First-principles data

Crystal; Space group; Functional; Shear modulus [GPa]; Young's modulus [GPa]
Sm2Co3Ga9; Cmcm; r²SCAN; 74; 184
Mg2GaSbN4; Pmn2_1; r²SCAN; 75; 191
BiSb3Se6; P2_1/m; r²SCAN+rVV10; 10; 26
full-Heusler Fe2MnSi; -; r²SCAN; 138; 344